crystal, symmetry, theory, result
KZnAuSe₂, Cmme, r2SCAN+rVV10, electric field gradient V_zz at K 0.75 ×10²¹ V/m²; potassium electric field gradient (EFG) asymmetry parameter 0.48; magnitude of e²qQ/h at the K site 1.09 MHz; highest ν_NQR(K) 0.566 MHz; electric field gradient V_zz at Zn 1.80 ×10²¹ V/m²; zinc electric field gradient (EFG) asymmetry parameter 0.52
Na₃Ca₂BiO₆, Fddd, DFT-r2SCAN, electric field gradient V_zz at Ca 2.43 ×10²¹ V/m²; calcium electric field gradient (EFG) asymmetry parameter 0.16; magnitude of e²qQ/h at the Ca site 2.39 MHz; highest ν_NQR(Ca) 0.512 MHz; electric field gradient V_zz at Bi 2.82 ×10²¹ V/m²; bismuth electric field gradient (EFG) asymmetry parameter 0.94
ScCuIn₂, I4/mmm, DFT-r2SCAN, electric field gradient V_zz at Sc 0.57 ×10²¹ V/m²; scandium electric field gradient (EFG) asymmetry parameter 0.00; magnitude of e²qQ/h at the Sc site 3.02 MHz; highest ν_NQR(Sc) 0.647 MHz; electric field gradient V_zz at Cu 0.12 ×10²¹ V/m²; copper electric field gradient (EFG) asymmetry parameter 0.00
SrYCuSe3, Cmcm, DFT-r2SCAN, electric field gradient V_zz at Sr -2.27 ×10²¹ V/m²; strontium electric field gradient (EFG) asymmetry parameter 0.92; magnitude of e²qQ/h at the Sr site 16.7 MHz; highest ν_NQR(Sr) 2.59 MHz; electric field gradient V_zz at Y -0.74 ×10²¹ V/m²; yttrium electric field gradient (EFG) asymmetry parameter 0.57
CaPbGeO₅, C2/c, DFT-r2SCAN, electric field gradient V_zz at Ge 2.75 ×10²¹ V/m²; germanium electric field gradient (EFG) asymmetry parameter 0.84; magnitude of e²qQ/h at the Ge site 13.0 MHz; highest ν_NQR(Ge) 2.04 MHz
RhPt₂B, Pmmn, DFT-r2SCAN, electric field gradient V_zz at Rh -3.49 ×10²¹ V/m²; rhodium electric field gradient (EFG) asymmetry parameter 0.41; electric field gradient V_zz at B 0.38 ×10²¹ V/m²; boron electric field gradient (EFG) asymmetry parameter 0.82; magnitude of e²qQ/h at the B site 0.377 MHz; highest ν_NQR(B) 0.208 MHz
Sc₁₃In₂, P1̄, DFT-r2SCAN, electric field gradient V_zz at In -3.59 ×10²¹ V/m²; indium electric field gradient (EFG) asymmetry parameter 0.62; magnitude of e²qQ/h at the In site 67.0 MHz; highest ν_NQR(In) 10.8 MHz
Ca₂PtAu₃Ge₄, P4̄m2, DFT-r2SCAN, electric field gradient V_zz at Ca 0.48 ×10²¹ V/m²; calcium electric field gradient (EFG) asymmetry parameter 0.71; magnitude of e²qQ/h at the Ca site 0.478 MHz; highest ν_NQR(Ca) 0.097 MHz
Tl3Mn2VSe6, C2/m, DFT-r2SCAN, electric field gradient V_zz at Mn 0.78 ×10²¹ V/m²; manganese electric field gradient (EFG) asymmetry parameter 0.26; magnitude of e²qQ/h at the Mn site 6.20 MHz; highest ν_NQR(Mn) 1.83 MHz; electric field gradient V_zz at V 2.26 ×10²¹ V/m²; vanadium electric field gradient (EFG) asymmetry parameter 0.43
MgZrAu₆, C2/m, DFT-r2SCAN, electric field gradient V_zz at Mg 0.44 ×10²¹ V/m²; magnesium electric field gradient (EFG) asymmetry parameter 0.12; magnitude of e²qQ/h at the Mg site 2.11 MHz; highest ν_NQR(Mg) 0.630 MHz; electric field gradient V_zz at Zr 2.54 ×10²¹ V/m²; zirconium electric field gradient (EFG) asymmetry parameter 0.97
Pb₂Zr₃Se₈, C2/m, r2SCAN+rVV10, electric field gradient V_zz at Pb 14.2 ×10²¹ V/m²; lead electric field gradient (EFG) asymmetry parameter 0.60
Rb2AgMgCl5, Cmc21, r2SCAN+rVV10, electric field gradient V_zz at Ag 12.6 ×10²¹ V/m²; silver electric field gradient (EFG) asymmetry parameter 0.70; electric field gradient V_zz at Mg -1.10 ×10²¹ V/m²; magnesium electric field gradient (EFG) asymmetry parameter 0.67; magnitude of e²qQ/h at the Mg site 5.31 MHz; highest ν_NQR(Mg) 1.48 MHz